Simulation summary

| crystal | space group | method | remark | formation enthalpy [eV per atom] | expt. |
|---|---|---|---|---|---|
| VSi | Pnma | DFT-PBEsol | - | -0.48 | - |
| IrCuAl2 | P4/mmm | DFT-PBE | - | -0.57 | - |
| Ge5Si7 | P3m1 | PBEsol+SOC | doubtful: it includes the strain energy of another functional's geometry | 0.04 | - |
| K3As5O9 | P31m | SevenNet-l3i5 (machine-learned potential) | - | -1.44 | - |
| Mn2Mo | P6_3/mmc | PET-OMat-S (machine-learned potential) | - | -0.12 | - |
| LiPO3 | R-3c | MACE-MPA-0 (machine-learned potential) | - | -2.17 | LiPO3 (monoclinic, P2/c): formation enthalpy = -2.601 eV/atom (298 K) |
| CoNiGeSi | Pmn21 | SevenNet-l3i5 (machine-learned potential) | - | -0.40 | - |
| FePtPdNi | Pmmm | DFT-PBE | - | -0.16 | - |
| MgPb4S3Se2 | Cm | DFT (LDA) | doubtful: it includes the strain energy of another functional's geometry | -0.69 | - |
| BaGdGa | Pnma | PBE+U | - | -0.29 | - |
| Ba2TaSnO6 | P4/mmm | MACE-MPA-0 (machine-learned potential) | - | -2.70 | - |
| zircon-type YAsO4 | I4_1/amd | MACE-MPA-0 (machine-learned potential) | - | -2.54 | - |
| MgCd2ZnO4 | Amm2 | r²SCAN+D4 | doubtful: it includes the strain energy of another functional's geometry | -1.74 | - |
| AlInN2 | P4/mmm | PET-MAD-S 1.6 (machine-learned potential) | - | -0.44 | - |
| PbZnSeTe | R3m | PET-OMAD-S (machine-learned potential) | - | -0.34 | - |
| zinc-blende SiGe | F-43m | DFT-PBE | - | 0.04 | - |
| RbTe2O6 | Fd-3m | MACE-MPA-0 (machine-learned potential) | - | -1.36 | - |
| AlFeO3 | R3c | SCAN | not the ground state; doubtful: it includes the strain energy of another functional's geometry | -2.51 | - |
| LiAgIn2S4 | I-4 | DFT-PBEsol | - | -0.70 | - |
| WCr2B3 | C2/m | SevenNet-0 (machine-learned potential) | - | -0.55 | - |
| TiSiO4 | Pmma | DFT-PBEsol | - | -2.86 | - |
| Y2AlP3 | P-6m2 | PET-MAD-S 1.6 (machine-learned potential) | - | -1.14 | - |
| Zn3InAlO6 | R3m | DFT-r2SCAN | doubtful: it includes the strain energy of another functional's geometry | -1.84 | - |
| PAsO4 | Cmcm | WC | doubtful: it includes the strain energy of another functional's geometry | -1.64 | - |